Compound, Symmetry, Case, Method, Remark, Result
TaNbS4, P-3m1, -2% isotropic strain within the (0001) plane, r2SCAN+D3(BJ), -, volume 19 Å³/atom
ZrPd2CoSi4, Pm, -, PET-OMat-S (machine-learned potential), doubtful: it relaxed to a cell whose proportions differ from the given one's by over 8%, volume 15 Å³/atom
Cr4MoN3, P63/mmc, -, GGA-PBEsol, -, energy of formation -0.4 eV/atom
SmSeF, P4/nmm, -, SevenNet-l3i5 (machine-learned potential), without LO-TO splitting, top optical phonon 282 cm-1